PBE run on CaTi2O4 (space group Cmcm), -0.8% uniaxial strain along [010] finished: density of states within about 0.4 eV of the Fermi level = 0.413 states/eV per atom, energy relative to the unstrained cell = 0.480 meV/atom, uniaxial stress, positive in tension = -1.691 GPa
r²SCAN run on Zn6SeSTe4 (space group P3, no. 143) finished: formation energy = -0.65 eV per atom
PET-MAD-S 1.6 (machine-learned potential) run on rock-salt zirconium(III) nitride (space group Fm-3m, no. 225), -1.2% isotropic strain within the (001) plane finished: lowest optical phonon at the zone centre (negative if imaginary) = 467.0 cm⁻¹
PBEsol+D3(BJ) run on Ga2AlAs3 (space group P3m1, no. 156), +2.4% equibiaxial strain in (0001), other strain components zero finished: hole mass (harmonic mean over directions) = 0.161 m_e
PBEsol run on Ca2TiMnBi4 (space group P-4m2, no. 115) (remark: doubtful) finished: density of states within about 0.2 eV of the Fermi level = 0.581 states/eV per atom, spin polarisation near the Fermi level = -54.13 %, largest spin moment on one atom = 3.485 μB
MACE-MPA-0 (machine-learned potential) run on ErCuNiSi2 (space group I-4m2, no. 119) (remark: without LO-TO splitting) finished: highest zone-center phonon = 410 cm⁻¹
PBE run on wurtzite magnesium telluride, uniaxially strained by +1.6% along [0001] finished: energy relative to the unstrained cell = 1.159 meV/atom, uniaxial stress, positive in tension = 0.694 GPa
SevenNet-l3i5 (machine-learned potential) run on Mn2HfTiO6 (space group R3, no. 146), -1% isotropic strain within the (0001) plane finished: volume = 11.6 Å³ per atom